DFT results

Cd₆S₃Se₂Te [#8] (-1% [001] uniaxial strain) was studied in Stillinger-Weber (force field), where its strain energy per atom equals 0.663 meV atom⁻¹ and its uniaxial normal stress (compression negative) equals -0.784 GPa. Within r²SCAN, titanium monosilicide [#65] (-0.8% (010) biaxial strain) is found to have an average volume per atom of 14.3 Å3/atom. Within GGA-PBEsol, RbH₈InN₄ [#85] (+0.75% (001) biaxial strain) is found to have a calculated energy gap of 2.38 eV. ordered AlP₀.₂₅As₀.₇₅ [#38] was studied in r²SCAN, where its conduction-band effective mass equals 0.30 m_0. Within PBE0@PBE, lithium tellurite [#9] is found to have a calculated minimum direct band gap of 4.923 eV. zabuyelite (Li2CO3) [C2/c] (-1.5% biaxial strain in the (100) plane) was studied in GGA-PBE, where its conduction-band effective mass equals 1.84 m_0. ordered Hf₀.₂₅Zr₀.₇₅O₂ [#25] was studied in GGA-PBEsol, where its average volume per atom equals 20.9 Å3/atom. tetragonal ruthenium sesquisilicide [#116] was studied in GGA-PBEsol, where its hole effective mass mh* harmonically averaged over directions equals 0.376 m_0. In experiments on Ru2Si3 (orthorhombic, Pbcn), the hole mass is 7.5 m_e (derived from temperature dependence of transport, Hall mobility and Seebeck). Within GGA-PBE, ordered In₀.₂₅Ga₀.₇₅As [#8] (+0.8% (100) biaxial strain) is found to have a strain energy per atom of 1.251 meV atom⁻¹ and a direction-averaged in-plane stress σip (positive for tension) of 1.039 GPa. ordered Cd₀.₅Zn₀.₅Ga₂O₄ [#12] was studied in PBE+D3 (remark: doubtful: it includes the strain energy of another functional's geometry), where its ΔEf equals -1.66 eV/atom. α-MgPd3 [I4/mmm] was studied in SevenNet-l3i5 (machine-learned potential), where its ΔEf equals -0.48 eV/atom. Mn2HfTiO6 [R3] (+1% biaxial strain in the (0001) plane) was studied in GGA-PBEsol, where its magnetic moment equals 0.00 μ_B/atom.